We ran HSE06, on the structure from r²SCAN on TiSnO4 (space group No. 30) and found that its HSE06 electronic dielectric constant is 4.70.
We ran r²SCAN+rVV10 on the (211) surface of XeF2 (space group I4/mmm) and found that its surface energy is 0.17 J/m².
We ran DFT (r2SCAN) on the (01-15) surface of CaPb2SnTe4 (space group R-3m) and found that its surface energy is 0.26 J/m².
We ran DFT (r2SCAN) on Hf5CN4 (space group No. 87) and found that its V/N is 11.8 Å³/atom.
We ran HSE06+D3 on ordered Ge3Sb1.5As0.5 (space group No. 6) and found that its calculated minimum vertical gap between the valence and conduction bands is 1.09 eV, its density ρ is 5.72 g/cm^3 and its energy above the convex hull of competing phases is 93 meV/atom.
We ran r²SCAN+rVV10 on Cu3VSe4 (space group P-43m) and found that its V/N is 21.2 Å³/atom.
When CuPtGe2O7 (space group Cmmm) is calculated with r²SCAN+U, the formation energy is -1.33 eV/atom.
We ran r²SCAN+rVV10 on Ba2CdSe3 (space group No. 62) and found that its magnetic moment per atom is 0.00 μB/atom.